DFT-r2SCAN run on orthorhombic K3WN3 (#63) finished: K 3p electron count per atom (filled states) = 6.0, normalized first moment of the occupied K 3p projected density of states about the VBM = -13.80 eV, W 5d electron count per atom (filled states) = 3.6, normalized first moment of the occupied W 5d projected density of states about the VBM = -3.16 eV, N 2p electron count per atom (filled states) = 4.3, normalized first moment of the occupied N 2p projected density of states about the VBM = -1.77 eV
DFT-r2SCAN run on rhombohedral SrAg2Au (#160) finished: Fermi-level DOS including spin-orbit effects = 0.32 per eV per atom
DFT-r2SCAN run on monoclinic Sc3Hf4N8 (#12) finished: incompressibility = 221 GPa
r2SCAN+U run on orthorhombic CaLaFe2O6 (#31) finished: density of states at the Fermi level = 0.12 per eV per atom
r2SCAN + SOC run on tetragonal MnTi4N5 (#139) finished: anisotropy constant K = 0.29 MJ/m³, magnetocrystalline anisotropy (MCA) = 0.17 meV per magnetic atom
r2SCAN+rVV10 run on trigonal Li4AgBr5 (#156) finished: electron density-of-states effective mass = 0.62 m_e, conduction band effective density of states Nc at 300 K = 1.2e+19 per cm³, spacing of the two lowest CBs = 0.60 eV, mh = 2.3 m_e, DOS effective mass m*_DOS (holes) = 2.4 m_e, effective valence band density of states (300 K) = 9.3e+19 per cm³
DFT-r2SCAN run on LuIn2Sn (P4/mmm) finished: V/N = 24.2 A^3/atom
r2SCAN+rVV10 run on Sc3SBr7 (P3m1) finished: zz component of the Sc electric-field-gradient tensor in its principal axis system = -0.57 ×10²¹ V/m², η of the EFG at Sc = 0.32, absolute value of the nuclear quadrupole coupling constant of scandium = 3.04 MHz, highest zero-field quadrupole resonance frequency of the Sc nuclei = 0.645 MHz, zz component of the S electric-field-gradient tensor in its principal axis system = -0.23 ×10²¹ V/m², η of the EFG at S = 0.00